DFT results

| crystal | case | functional | remark | result |
|---|---|---|---|---|
| bare β-Si3N4(0001) | C atom (bonded to O and Co, and to N of the surface; one of 2 alike) of intact adsorbed CoCp(CO)2, coverage 0.67 per nm² | r2SCAN ΔSCF on r2SCAN+rVV10 geometries | not checked against measurements; the surface is metastable, as it has a lower form | initial-state part of the C 1s shift (relative to C bonded to O and Co in gaseous CoCp(CO)2) 1.67 eV |
| α-Al₂O₃(0001) (hydroxylated, bridging OH: 15.3 nm⁻²) | band of the symmetric C-H stretch of CH3 bonded to Si (3 modes per cell) at the reacting site before the step O-SiMe3* + TiCl4 → O-TiCl3* + SiMe3Cl (earlier: SiMe3(NMe2) binds at O-H and loses NMe2 as HNMe2), 1.4 nm² per periodic cell | PBEsol | such values missed their lab check in r2SCAN+rVV10 | harmonic wavenumber (intensity-weighted mean) 2936 cm-1 |